HfCl4 adsorbed on the clean adatom–rest-atom reconstructed Si(111)-(2×2) surface, molecular adsorption, coverage 0.65 nm⁻² by CCSD(T)-corrected RPA+rSE//r2SCAN+rVV10 (remark: not checked against measurements; the cluster correction is less sure than usual; partly dissociated, with a bond stretched by over 18%; at best metastable, as a reacted form is lower in r2SCAN+rVV10) -> adsorption energy, negative when adsorption is favourable -1.56 eV